DFT results

Task: estimate the DFT (LDA) result for Al3GaP3As [Amm2].
Answer: alloy formation enthalpy from the Amm2 parent compounds Ga4P3As and Al4P3As -2.765 meV/atom